Computed values

crystal & symmetry & system & functional & remark & result \\
\hline
cubic ordered Ga0.875Al0.125As & #216 & Zr_Al defect, alloy with ordered site occupancies, growth conditions best suited to forming the defect, μ_Zr − μ_Zr(elemental) = -2.46 eV, μ_Al − μ_Al(elemental) = -1.04 eV & r²SCAN with HSE06 band edges & not checked against measurements & formation energy with Fermi level at valence band top (charge +1) 1.52 eV; formation energy with Fermi level at valence band top (charge 0) 2.64 eV; formation energy with Fermi level in mid gap 2.26 eV \\
tetragonal ordered Ga0.5Al0.5Sb & #115 & Si_i defect, ordered phase of the alloy, optimal growth conditions for incorporation, Si chemical potential 0 eV relative to its elemental reference & r²SCAN+rVV10 with HSE06 band edges & a lower state may be missing; not checked against measurements & formation energy with Fermi level at valence band top (charge +2) 2.02 eV; formation energy with Fermi level at valence band top (charge +1) 2.77 eV; formation energy with Fermi level at valence band top (charge 0) 3.32 eV; formation energy with Fermi level at valence band top (charge -1) 4.28 eV; formation energy with Fermi level at valence band top (charge -2) 5.44 eV; formation energy with Fermi level in mid gap 3.11 eV \\
monoclinic arsenic triselenide & #12 & Ag_As defect, 4i Wyckoff site, 6 Se neighbours, mean distance 2.68 Å, most favourable growth conditions, Δμ_Ag = -0.26 eV and Δμ_As = -0.31 eV relative to the elemental phases & r²SCAN+rVV10 with HSE06 band edges & not checked against measurements & formation energy with Fermi level at valence band top (charge 0) 1.02 eV; formation energy with Fermi level at valence band top (charge -1) 1.26 eV; formation energy with Fermi level at valence band top (charge -2) 1.54 eV; formation energy with Fermi level at valence band top (charge -4) 3.40 eV; formation energy with Fermi level in mid gap 0.48 eV \\